When Zn on Ga's site in α-GaPO4 (space group P3121) (in the growth that favours it most) is calculated with r²SCAN with HSE06 band edges (remark: further charges may be stable), the charge-state 0 formation energy (EF at the VB maximum) is 1.54 eV and the charge-state -1 formation energy (EF at the VB maximum) is 3.81 eV.
We ran r²SCAN with HSE06 band edges on a Ga vacancy (V_Ga) in gallium aluminum nitride (Ga2AlN3) (space group Imm2) (in the growth that favours it most) and found that its charge-state -3 formation energy (EF at the VB maximum) is 13.87 eV.
When a Ga-on-In antisite (Ga_In) in indium gallium nitride (InGaN2) (space group Pmc21) (in equilibrium with the phases into which the crystal would decompose) is calculated with r²SCAN with HSE06 band edges, the charge-state 0 formation energy (EF at the VB maximum) is 0.12 eV.
When F on the O site (F_O) in BiScB2O6 (space group R-3) (in the growth that favours it most) is calculated with r²SCAN with HSE06 band edges (remark: further charges may be stable), the charge-state +1 formation energy (EF at the VB maximum) is -1.30 eV.
We ran r²SCAN with HSE06 band edges on Ca on the Lu site (Ca_Lu) in Fr3LuP2O8 (space group P-3m1) (in the growth that favours it most) (remark: further charges may be stable) and found that its charge-state 0 formation energy (EF at the VB maximum) is 1.06 eV and its charge-state -1 formation energy (EF at the VB maximum) is 2.48 eV.
When Ge on the Ga site (Ge_Ga) in intermetallic FeGa3 (space group P42/mnm) (site 8j at 0.34 0.34 0.26, in the growth that favours it most) is calculated with r²SCAN with HSE06 band edges, the charge-state +1 formation energy (EF at the VB maximum) is -0.45 eV and the charge-state 0 formation energy (EF at the VB maximum) is 0.40 eV.
When a Na interstitial (Na_i) in diamond cubic Si (space group Fd-3m) (in the growth that favours it most) is calculated with r²SCAN with HSE06 band edges, the charge-state +1 formation energy (EF at the VB maximum) is 1.04 eV and the charge-state 0 formation energy (EF at the VB maximum) is 2.15 eV.
When an O vacancy (V_O) in wollastonite-type CaGeO3 (site 2i at 0.26 0.32 0.27, in the growth that favours it most) is calculated with r²SCAN with HSE06 band edges (remark: further charges may be stable), the charge-state +2 formation energy (EF at the VB maximum) is -2.54 eV, the charge-state +1 formation energy (EF at the VB maximum) is -0.91 eV and the charge-state 0 formation energy (EF at the VB maximum) is 0.45 eV.